Simulation summary

Calculations on a bilayer of α-In2Se3-type Ga2Se3 (fourfold side up) on α-In2Se3-type Ga2Se3 (fourfold side down) in AbBcA CaBbC stacking (sites lettered from the bottom, anions in capitals) with rev-vdW-DF2 (remark: not checked against measurements) yield a rigid-layer shear mode frequency of 11.3 cm⁻¹ and a rigid-layer LBM frequency of 23.0 cm⁻¹.
With optB86b-vdW, we obtain for a bilayer of MoSSe (S-Mo-Se from the bottom) on MoSSe (Se-Mo-S from the bottom) in AbA CbC stacking (sites lettered from the bottom, anions in capitals) (remark: not checked against measurements) a rigid-layer shear mode frequency of 17.2 cm⁻¹ and a rigid-layer LBM frequency of 30.1 cm⁻¹.
With rev-vdW-DF2, we obtain for 2L ZrSe₂ with parallel AbC BcA stacking (stacking written from the bottom layer up, anion sites capitalized) (remark: not checked against measurements) a rigid-layer shear mode frequency of 9.1 cm⁻¹ and a rigid-layer LBM frequency of 31.0 cm⁻¹.
Calculations on an antiparallel bilayer of MoS2 in AbA CbC stacking (stacking written from the bottom layer up, anion sites capitalized) with rev-vdW-DF2 (remark: not checked against measurements) yield a rigid-layer shear mode frequency of 17.4 cm⁻¹ and a rigid-layer LBM frequency of 34.1 cm⁻¹.
Calculations on bilayer HfSe₂ at 0° twist with the stacking sequence AbC AbC (stacking written from the bottom layer up, anion sites capitalized) with optB86b-vdW (remark: not checked against measurements) yield a rigid-layer shear mode frequency of 15.3 cm⁻¹ and a rigid-layer LBM frequency of 28.0 cm⁻¹.
With r²SCAN+rVV10, we obtain for a parallel bilayer of CdI2-type ZnCl2 on H-MoTe2 in AbA CaB stacking (sites labeled bottom to top, uppercase for anions and lowercase for cations, strained to the same lattice parameter) (remark: not checked against measurements; rough, as the fitted sliding curve is poor) a rigid-layer shear mode frequency of 12.5 cm⁻¹.
Calculations on 2L HfS₂ with parallel AbC BcA stacking (stacking written from the bottom layer up, anion sites capitalized) with rev-vdW-DF2 (remark: not checked against measurements) yield a rigid-layer shear mode frequency of 10.0 cm⁻¹ and a rigid-layer LBM frequency of 30.6 cm⁻¹.
With optB86b-vdW, we obtain for a bilayer of α-In2Se3-type Ga2S3 (fourfold side down) on α-In2Se3-type Ga2S3 (fourfold side up) in AcBbA BaAcB stacking (stacking written from the bottom layer up, anion sites capitalized) (remark: not checked against measurements) a rigid-layer shear mode frequency of 14.5 cm⁻¹ and a rigid-layer LBM frequency of 28.7 cm⁻¹.
With rev-vdW-DF2, we obtain for an antiparallel bilayer of GaS in AbbA CbbC stacking (stacking written from the bottom layer up, anion sites capitalized) (remark: not checked against measurements) a rigid-layer shear mode frequency of 16.5 cm⁻¹ and a rigid-layer LBM frequency of 29.0 cm⁻¹.